Simulation summary

At the PET-OMat-S (machine-learned potential) level, LiNa₄I₅ [Immm, no. 71] shows a volume of 33 Å³/atom.

According to DFT-r2SCAN, Sr₄SbTe₂Cl [I4/mmm, no. 139] has a formation enthalpy of -1.9 eV atom⁻¹.

According to vdW-DF2, CrLaO₄ [P2₁/c, no. 14] has a maximum local spin moment of 0.853 μ_B.

According to r2SCAN+D3(BJ), Al₂PtCa [R3m, no. 160] has a near-Fermi-level density of states (DOS, window half-width ≈ 0.4 eV) of 0.373 states/eV per atom.